{"compound": "Cd3Mg2Se5", "space_group": "I-4m2", "system": "+1% biaxial strain in the (001) plane", "method": "DFT-r2SCAN", "remark": "without LO-TO splitting", "highest phonon wavenumber at q = 0 (without LO–TO splitting) [cm^-1]": 310}
{"compound": "Na2HfCl2Br4", "space_group": "C2/m", "method": "MS2", "remark": "doubtful: it includes the strain energy of another functional's geometry", "formation energy per atom [eV/atom]": -1.73}